Within HSE06 ΔSCF on r2SCAN+rVV10 geometries, a Sn atom (in C4H13N2OSn; bonded to O and 2 N, and to O of the surface) of the adsorbed product of the step O-Sn(NMe2)3* + H2O → O-Sn(NMe2)2(OH)* + HNMe2 (earlier: Sn(NMe2)4 binds at O-H and loses NMe2 as HNMe2) on α-cristobalite SiO2(101) with 4.9 single silanols per nm² (coverage 0.61 per nm²) (remark: its lab check passed, but had no case like this; its calibration, in a metal, may not carry over; the product may have lower forms) is found to have a binding energy Eb of the tin 3d5/2 level with respect to the vacuum level of the surface without adsorbates (calibrated to one measured line) of 492.95 eV.
An O atom (bonded to 2 In and 1 Ga; 3.82 Å from the defect) at an O vacancy holding one H (charge +1; as H on metal; the missing O was bonded to 3 In; nearest metals In at 2.0 Å, In at 2.1 Å, In at 2.3 Å, Zn at 3.1 Å and In at 3.1 Å) in amorphous InGaZnO4 was studied in r²SCAN (remark: such values missed their lab check; a learned potential made the glass), where its C_Q (e²qQ/h) of ¹⁷O equals 5.21 MHz and its EFG asymmetry parameter η equals 0.50.
Within r2SCAN+rVV10, a gain peak (mostly the antisymmetric C-H stretch of CH3 bonded to N) in the infrared difference spectrum (after less before, reacting groups only, field normal to the surface, 20 cm-1 line width) of the step Si-H* + Hf(NEtMe)4 → Si-Hf(NEtMe)3* + HNEtMe on Si(100)-(2×1), with one H on each dimer atom (1.2 nm² cell) (remark: the product may have lower forms) is found to have a harmonic frequency of 3002 cm⁻¹.
The reaction [C3H7O]* + Ru(EtCp)2 → EtCp* + [C3H7O]Ru(EtCp) (Ru(EtCp)2 = bis(ethylcyclopentadienyl)ruthenium) at a full inhibitor layer of isopropanol (bound by iPrOH → C3H7O* + ½ H2; 3.8 per nm²) on clean (0001) surface of ruthenium (1.57 nm² surface unit cell) was studied in optB88-vdW//r2SCAN+rVV10 (remark: not checked against measurements; from a constrained structure, not a true saddle; the products lie above the transition state; the top may be a constrained point on the way into the layer), where its energy of the transition state with respect to the separated reactants equals 1.53 eV.
Within PBEsol on r2SCAN+rVV10 geometries, an unsupported (111) nanosheet comprising 5 cationic layers of m-HfO₂ (P21/c) (H₂O coverage of 2 per 49 Å² on each side) (remark: not checked against measurements; sensitive to the arrangement of H) is found to have an unsigned vacuum potential jump ΔV_vac between opposite faces of 0.00 eV.